First-principles data

At the ωB97M-V//ωB97X-D3(BJ) level, gaseous ReCl3 (name: rhenium trichloride) shows a ground-state spin multiplicity of 5.

According to ωB97M-V//ωB97X-D3(BJ), gaseous IrF3(OH) (name: trifluoro(hydroxo)iridium) has a ground-state spin multiplicity of 4.

According to ωB97M-V//PBE0-D3(BJ), gaseous ReCp(C2H4)(CO)2 has a ground-state spin multiplicity of 1.

At the ωB97M-V//ωB97X-D3(BJ) level, gaseous PMe⁺ (cation of: methylphosphorus) shows a ground-state spin multiplicity of 2.

According to ωB97M-V//ωB97X-D3(BJ), gaseous NbF2⁻ (anion of: niobium difluoride) has a ground-state spin multiplicity of 3.

According to ωB97M-V//ωB97X-D3(BJ), gaseous AlMe(NMe2)⁻ (anion of: (dimethylamido)(methyl)aluminium) has a ground-state spin multiplicity of 1.

According to ωB97M-V//ωB97X-D3(BJ), gaseous AuCl⁺ (cation of: gold monochloride) has a ground-state spin multiplicity of 2.

At the ωB97M-V//ωB97X-D3(BJ) level, gaseous SiCl(CH2)(CH3)2 shows a ground-state spin multiplicity of 2.

According to ωB97M-V//ωB97X-D3(BJ), gaseous Ru(tBu-dad)⁺ (cation of: (1,4-di-tert-butyl-1,4-diazabutadiene)ruthenium) has a ground-state spin multiplicity of 2.

According to ωB97M-V//ωB97X-D3(BJ), gaseous Ti(SH)⁻ (anion of: (sulfanyl)titanium) has a ground-state spin multiplicity of 3.

At the ωB97M-V//ωB97X-D3(BJ) level, gaseous Ir(CO)(PMe3)⁺ (cation of: carbonyl(trimethylphosphine)iridium) shows a ground-state spin multiplicity of 1.

According to ωB97M-V//PBE0-D3(BJ), gaseous MnI3 (remark: spin-contaminated) has a ground-state spin multiplicity of 5.

At the ωB97M-V//ωB97X-D3(BJ) level, gaseous Rh(CO)(CNMe)⁻ (anion of: carbonyl(methyl isocyanide)rhodium) shows a ground-state spin multiplicity of 1.

According to ωB97M-V//ωB97X-D3(BJ), gaseous W(OH)3⁺ (cation of: trihydroxotungsten) has a ground-state spin multiplicity of 1.

According to ωB97M-V//ωB97X-D3(BJ), gaseous BCl(OEt)⁻ (in loosely held pieces, anion of: chloro(ethoxo)boron) has a ground-state spin multiplicity of 1.

According to ωB97M-V//ωB97X-D3(BJ), gaseous HfF(NMe2)2⁻ (anion of: bis(dimethylamido)fluorohafnium) has a ground-state spin multiplicity of 1.

According to ωB97M-V//ωB97X-D3(BJ), gaseous MoEtCl⁺ (cation of: chloro(ethyl)molybdenum) has a ground-state spin multiplicity of 4.

According to ωB97M-V//ωB97X-D3(BJ), gaseous Zr(MeCp)(OMe)⁺ (cation of: methoxo(methylcyclopentadienyl)zirconium) has a ground-state spin multiplicity of 2.

At the ωB97M-V//ωB97X-D3(BJ) level, gaseous GeMe(CF3) (name: methyl(trifluoromethyl)germanium) shows a ground-state spin multiplicity of 1.

At the ωB97M-V//ωB97X-D3(BJ) level, gaseous Ru(MeCp)(NH2)⁻ (anion of: amido(methylcyclopentadienyl)ruthenium) shows a ground-state spin multiplicity of 2.

According to ωB97M-V//ωB97X-D3(BJ), gaseous BOF2⁺ (cation of: difluorooxoboron) has a ground-state spin multiplicity of 3.

At the ωB97M-V//ωB97X-D3(BJ) level, gaseous CoMe(CO)⁻ (anion of: carbonyl(methyl)cobalt) (remark: spin-contaminated) shows a ground-state spin multiplicity of 2.

According to ωB97M-V//ωB97X-D3(BJ), gaseous RuH3⁺ (rearranged, cation of: ruthenium trihydride) has a ground-state spin multiplicity of 3.

According to ωB97M-V//ωB97X-D3(BJ), gaseous TiCl⁺ (cation of: titanium monochloride) has a ground-state spin multiplicity of 3.

At the ωB97M-V//PBE0-D3(BJ) level, gaseous MoBr4 shows a ground-state spin multiplicity of 3.

According to ωB97M-V//ωB97X-D3(BJ), gaseous ZrH3⁻ (anion of: zirconium trihydride) (remark: a ground state's spin is unsure) has a ground-state spin multiplicity of 3.

According to ωB97M-V//ωB97X-D3(BJ), gaseous RuHCl2⁺ (cation of: dichlorohydridoruthenium) has a ground-state spin multiplicity of 3.

According to ωB97M-V//ωB97X-D3(BJ), gaseous Zr(OiPr)2⁻ (anion of: diisopropoxozirconium) has a ground-state spin multiplicity of 2.

At the ωB97M-V//ωB97X-D3(BJ) level, gaseous FeH(CO)4⁺ (cation of: tetracarbonylhydridoiron) shows a ground-state spin multiplicity of 1.

At the ωB97M-V//ωB97X-D3(BJ) level, gaseous RhO (name: rhodium monoxide) shows a ground-state spin multiplicity of 4.

At the ωB97M-V//PBE0-D3(BJ) level, gaseous FeF3 shows a ground-state spin multiplicity of 6.

At the ωB97M-V//ωB97X-D3(BJ) level, gaseous Co(SiH3)(CO)⁻ (anion of: carbonyl(silyl)cobalt) (remark: spin-contaminated) shows a ground-state spin multiplicity of 2.